First-principles data

We ran DFT (PBEsol) on the (010) surface plane of AlTaO₄ in C2/c, No. 15 (film thickness 15.0 Å) and found that its surface energy is 1.8 J/m^2. We ran BLYP on the (010) surface plane of NiCuAl₂ in Cm, No. 8 (film thickness 4.4 Å) (remark: doubtful: it includes the strain energy of another functional's geometry) and found that its surface energy is 1.3 J/m^2. When the (11-20) surface of GaAlNAs in P3m1 (7.2 Å film) is calculated with PET-MAD-S 1.6 (machine-learned potential), the surface energy is 0.2 J/m^2. We ran PET-OMat-S (machine-learned potential) on the (010) surface plane of Ga₃Sn in Cm, No. 8 (film thickness 10.5 Å) and found that its surface energy is 0.3 J/m^2.